DFT results

GeHg2Te4 [#121] by r2SCAN+rVV10 => ρ_calc 6.87 g/cm3, energy above the convex hull of competing phases 24 meV per atom, cohesive energy (E_coh) 2.33 eV per atom
CsAsO3 [Pna21] by DFT-r2SCAN => ρ_calc 3.88 g/cm3, energy above the convex hull of competing phases -18 meV per atom, cohesive energy (E_coh) 4.08 eV per atom
Au4Bi2Pd3Te6 [#164] by DFT-r2SCAN => ρ_calc 10.25 g/cm3, energy above the convex hull of competing phases 120 meV per atom, cohesive energy (E_coh) 3.07 eV per atom, DOS(E_F) 0.59 per eV per atom
P12Ru4Th [#204], spin-paired calculation by DFT-r2SCAN => ρ_calc 6.37 g/cm3, cohesive energy (E_coh) 5.00 eV per atom
cubic CZr2 by DFT-r2SCAN => ρ_calc 6.16 g/cm3, energy above the convex hull of competing phases -4 meV per atom, cohesive energy (E_coh) 7.06 eV per atom, DOS(E_F) 0.29 per eV per atom
AsNb2Se [#187] by r2SCAN+rVV10 => ρ_calc 8.02 g/cm3, energy above the convex hull of competing phases 78 meV per atom, cohesive energy (E_coh) 5.61 eV per atom, DOS(E_F) 0.57 per eV per atom
Zn3BeS4 [P63mc] by DFT-r2SCAN => ρ_calc 3.80 g/cm3, energy above the convex hull of competing phases 17 meV per atom, cohesive energy (E_coh) 3.53 eV per atom
marcasite-type RuTe2 [Pnnm] by DFT-r2SCAN => ρ_calc 8.53 g/cm3, energy above the convex hull of competing phases -398 meV per atom, cohesive energy (E_coh) 4.01 eV per atom; vs experimental value: RuTe2 (pyrite, Pa-3): density 9.066 g/cm³